First-principles data

When an O atom (bonded to 3 In and 1 Ga; to 2 In and 1 Ga without the defect; 2.92 Å from the defect) at an O vacancy holding two H (charge 0; as two H on metals; the missing O was bonded to 2 In, 1 Ga and 1 Zn; nearest metals Zn at 2.1 Å, In at 2.2 Å, Ga at 2.3 Å, In at 2.4 Å and In at 3.3 Å) in amorphous 1:2:1 indium-gallium-zinc oxide is calculated with HSE06 on r2SCAN geometries (remark: such values missed their lab check; a learned potential made the glass), the oxygen-17 quadrupolar coupling C_Q is -2.71 MHz.
When an O atom (bonded to 1 In, 1 Ga and 1 Zn; to 1 In, 1 Ga and 2 Zn without the defect; 2.85 Å from the defect) at an O vacancy holding one H (charge +1; as H on metal; the missing O was bonded to 2 In and 2 Ga; nearest metals Ga at 1.9 Å, In at 2.3 Å, Ga at 2.5 Å, In at 2.8 Å and Ga at 3.6 Å) in amorphous 2:3:1 indium-gallium-zinc oxide is calculated with r2SCAN (remark: such values missed their lab check; a learned potential made the glass), the oxygen-17 quadrupolar coupling C_Q is 5.22 MHz and the quadrupolar asymmetry is 0.41.
When an O atom (bonded to 3 Ga; 3.88 Å from the defect) at an O vacancy with one H 2.1 Å away (charge -1; as H on metal; the missing O was bonded to 3 Ga; the metals nearest to the vacant site are Ga at 1.4 Å, Ga at 1.6 Å, Ga at 2.2 Å, Ga at 3.2 Å and Ga at 3.6 Å) in Ga2O3 (amorphous) is calculated with LAK on r2SCAN geometries (remark: such values missed their lab check; a learned potential made the glass; metals trap two of the electrons), the oxygen-17 quadrupolar coupling C_Q is 5.96 MHz.
When an O atom (bonded to 1 In, 2 Ga and 1 Zn at 1.87 to 2.57 Å) in amorphous In-Ga-Zn oxide (In:Ga:Zn = 3:2:1) (defect-free, quenched sample 8) is calculated with r2SCAN (remark: such values missed their lab check; a learned potential made the glass), the oxygen-17 quadrupolar coupling C_Q is 2.72 MHz and the quadrupolar asymmetry is 0.85.